First-principles data

Crystal & Symmetry & Case & Theory & Remark & Energy of formation [eV/atom] \\
\hline
Al3Ga4P3Sb4 & R3m & - & SevenNet-l3i5 (machine-learned potential) & - & -0.24 \\
ordered Sr0.5Ca0.5O & P4/nmm & 4/4 SL & GGA-PBEsol & - & -2.92 \\
Mg6S2Te3Se & Cm & - & LDA & doubtful: it includes the strain energy of another functional's geometry & -1.03 \\
CuBeP & P63mc & - & rSCAN & doubtful: it includes the strain energy of another functional's geometry & -0.19 \\
lithium orthotantalate & I-42m & - & GGA-PBEsol & - & -2.48 \\
WZr3N4 & Pmm2 & - & vdW-DF-C09 & - & -1.79 \\
Zn4HgCdS6 & P3m1 & - & LDA & - & -0.71 \\
SnCuPdAu & I-4m2 & - & MACE-MPA-0 (machine-learned potential) & - & -0.21 \\
Sc2Hf2O7 & C2/m & - & LDA & doubtful: it includes the strain energy of another functional's geometry & -3.70 \\
Al9Nb2Mo & Fmmm & - & GGA-PBEsol & - & -0.37 \\
SnZnS2 & C2 & - & HSE & doubtful: it includes the strain energy of another functional's geometry & -0.56 \\
SnTi3N2 & P63/mmc & - & PET-MAD-S 1.6 (machine-learned potential) & - & -1.47 \\
molybdenum diphosphide & Fd-3m & - & mBEEF & - & 0.60 \\
MgY2B6 & P6/mmm & - & r²SCAN & - & -0.46 \\
GaInMg4Sb2N8 & Pm & - & r2SCAN+D3(BJ)-ATM & doubtful: it includes the strain energy of another functional's geometry & -0.53 \\
ordered ZnS0.6Te0.4 & C2 & - & PET-OMAD-S (machine-learned potential) & - & -0.62 \\
InAgAt4 & I-4 & - & PET-MAD-S 1.6 (machine-learned potential) & - & -0.50 \\
MgZn6In & P-6m2 & - & PET-OMAD-S (machine-learned potential) & - & 0.03 \\
AlCo2Fe2 & R-3m & - & r2SCAN+rVV10 & - & -0.29 \\
AgKBr2 & P4/nmm & - & r2SCAN+D3(BJ)-ATM & - & -1.29 \\
NbW2VSi4 & Pmm2 & - & PET-OMat-S (machine-learned potential) & doubtful: it relaxed to a cell whose proportions differ from the given one's by over 8% & -0.17 \\
SnMn4Mg & F-43m & - & AM05 & doubtful: it includes the strain energy of another functional's geometry & 0.17 \\
Sc4Sb3Se & Pm-3m & - & LDA & - & -1.20 \\
Sn2YIn & P4/mmm & - & PET-MAD-S 1.6 (machine-learned potential) & - & -0.46 \\